First-principles data

According to vdW-DF-cx, a W dopant on a Nb site (W_Nb) in NbIr3 in Pm-3m, No. 221 (substituted fraction x = 1/8) (remark: doubtful: it includes the strain energy of another functional's geometry) has a substitution energy of 1.22 eV.
At the HSE06 level, a Pd dopant on a Ru site (Pd_Ru) in modified-fluorite RuO2 (substituted fraction x = 1/8) shows a substitution energy of 2.07 eV.
According to r2SCAN, a Ge dopant on a Ga site (Ge_Ga) (next to 3 As and 1 P) in ordered GaP0.125As0.875 in I-42m, No. 121 (substituted fraction x = 1/16) (remark: doubtful) has a substitution energy of 1.67 eV.
According to r2SCAN, Pd substituting for Pt in Ca2Pt3Sn in R-3m (1 in 12) (remark: doubtful: it includes the strain energy of another functional's geometry) has a substitution energy of 0.32 eV.
At the OFR2 level, a Sc dopant on a Hf site (Sc_Hf) (site 1 of 2) in ordered Hf0.75Zr0.25C in P4/mmm, No. 123 (substituted fraction x = 1/12) (remark: doubtful: it includes the strain energy of another functional's geometry) shows a substitution energy of 1.09 eV.
According to r2SCAN+D4, a Zn dopant on a Bi site (Zn_Bi) in Bi2Si3O9 in P63/m, No. 176 (substituted fraction x = 1/4) (remark: doubtful: a missing or small moment may come from starting with too little spin, or none) has a substitution energy of 2.80 eV.
According to rev-vdW-DF2, an Al dopant on a Sn site (Al_Sn) (site 2 of 3) in ordered Sn0.5Ge0.5 in P-1, No. 2 (substituted fraction x = 1/12) (remark: doubtful: it includes the strain energy of another functional's geometry) has a substitution energy of 0.05 eV.
At the WC level, F substituting for S in NbS in P-3m1 (1 in 18) (remark: doubtful: it includes the strain energy of another functional's geometry) shows a substitution energy of -0.22 eV.
According to HSE06+D3(BJ), a Pt dopant on a Sb site (Pt_Sb) (3-fold site) in Sb2AsS2 in C2/m, No. 12 (substituted fraction x = 1/12) (remark: doubtful: it includes the strain energy of another functional's geometry) has a substitution energy of 0.98 eV.
According to optB88-vdW, an Au dopant on a Pd site (Au_Pd) in L12 PdCu3 in Pm-3m, No. 221 (substituted fraction x = 1/8) (remark: doubtful: it includes the strain energy of another functional's geometry) has a substitution energy of 0.13 eV.
According to MACE-MPA-0 (machine-learned potential), a Cd dopant on a Nb site (Cd_Nb) in LiNbO2 in P63/mmc, No. 194 (substituted fraction x = 1/8) has a substitution energy of 3.86 eV.
At the HSE06 level, As substituting for N in theta-TaN in P-6m2 (1 in 18) (remark: doubtful: it includes the strain energy of another functional's geometry) shows a substitution energy of 5.20 eV.
According to r2SCAN, a Nb dopant on a Mg site (Nb_Mg) in chalcopyrite MgSiP2 (substituted fraction x = 1/10) has a substitution energy of 2.54 eV.
According to r2SCAN, an Al dopant on an In site (Al_In) in Mg3La3AuIn2 in P31m, No. 157 (substituted fraction x = 1/12) has a substitution energy of 0.58 eV.
At the PBEsol level, Pd substituting for Pt in Ba6PtNi in P-31c (1 in 4) shows a substitution energy of 0.66 eV.
At the r2SCAN level, a Ge dopant on a Si site (Ge_Si) in Ti2VSi2 in P4/mbm, No. 127 (substituted fraction x = 1/12) shows a substitution energy of 0.35 eV.
At the LDA level, a Sb dopant on a Te site (Sb_Te) (4-fold site) in Tl2SnTe5 in Fmmm, No. 69 (substituted fraction x = 1/20) (remark: doubtful: it includes the strain energy of another functional's geometry) shows a substitution energy of 0.20 eV.
According to rev-vdW-DF2, an As dopant on a Se site (As_Se) (site 1 of 2) in CdSe in Pmmn, No. 59 (substituted fraction x = 1/12) (remark: doubtful: it includes the strain energy of another functional's geometry) has a substitution energy of 1.85 eV.
At the r2SCAN+rVV10 level, a Pb dopant on a Sr site (Pb_Sr) in BaSrMnO4 in I4mm, No. 107 (substituted fraction x = 1/4) (remark: doubtful: it includes the strain energy of another functional's geometry) shows a substitution energy of 4.19 eV.
At the LDA level, a Mn dopant on a Si site (Mn_Si) in CaF2-type NiSi2 (substituted fraction x = 1/16) (remark: doubtful: it includes the strain energy of another functional's geometry) shows a substitution energy of 0.25 eV.
According to OFR2, In substituting for Zn (8-fold site) in Ru9Zn7Sb8 in Fm-3m (1 in 7) (remark: doubtful: it includes the strain energy of another functional's geometry) has a substitution energy of 0.93 eV.
According to r2SCAN, Zn substituting for S in InS in Pnnm (1 in 16) has a substitution energy of 3.80 eV.
According to r2SCAN+rVV10, Ir substituting for Pt in PtTe in R-3m (1 in 14) (remark: doubtful) has a substitution energy of 0.86 eV.
At the r2SCAN+rVV10 level, Pd substituting for Co in HfCoSi in Pnma (1 in 8) shows a substitution energy of -0.17 eV.